First-principles data

Formula	Symmetry	Case	Theory	Remark	Result
LaIrGe2Si	I4mm	(100) surface, film thickness 4.4 Å	DFT (r2SCAN)	-	surface energy 1.17 J/m2
Cr2PdTe6	-	sheet	DFT (r2SCAN)	-	work function 5.33 eV
Ba2Au2Sn	Immm	(100) surface, film thickness 9.5 Å	vdW-DF3-opt2	doubtful: it includes the strain energy of another functional's geometry	surface energy 0.69 J/m2
Zr2AuGe2	P4/mbm	(100) surface, film thickness 10.2 Å	hybrid DFT (HSE06)	-	calculated band gap 0.00 eV
ScGe2BiSe5	P3m1	Li substituting for Ge (site 2 of 2), 1 in 8	rVV10	-	substitution energy -1.35 eV
TaVSi2As2	P4mm	neutral Ta on the As site (next to 4 As, 4 Ta and 1 V), supercell of 24 atoms	DFT (LDA)	-	density of states within about 0.4 eV of the Fermi level 0.369 states/eV per atom
Ra2TeH2	I4/mmm	-	hybrid DFT (HSE06)	-	calculated band gap 2.55 eV
Ag2CdSiS3Se	Cm	-	MACE-MPA-0+D3(BJ) (machine-learned potential)	-	volume 22.8 Å³/atom
Ge3Si13	P1	neutral Si-site vacancy (site 2 of 7), supercell of 32 atoms	WC	-	calculated gap between filled and empty levels 0.000 eV
molybdenum(IV) oxide	-	(110)-oriented film, ~10 Å thick, outermost O replaced by S	DFT (PBEsol)	-	density of states within about 0.2 eV of the Fermi level 0.553 states/eV per atom
Ag2InGaTe4	I-42m	(100) surface, film thickness 12.5 Å	r²SCAN+D3(BJ)-ATM	-	ionization energy 4.83 eV
Ti2Al3	I4/mmm	(100) surface, 5.6 Å film	hybrid DFT (HSE06)	doubtful: it includes the strain energy of another functional's geometry	surface energy 1.52 J/m2
Ti2BrI5	Amm2	Te substitutional on I (site 3 of 3), sublattice concentration 1/20	r²SCAN+D3(BJ)	-	largest spin moment on one atom 0.924 μB
Sc2IrNi3	R-3m	Lu substitutional on Sc, sublattice concentration 1/8	hybrid DFT (HSE06)	-	substitution energy 0.12 eV
Mg2Zn4S5Se	P1	-	DFT (PBEsol)	-	formation energy -0.98 eV/atom
In2Ga2PSb3	P3m1	(11-20) surface, film thickness 6.5 Å	r²SCAN+D3(BJ)-ATM	-	surface energy 0.56 J/m2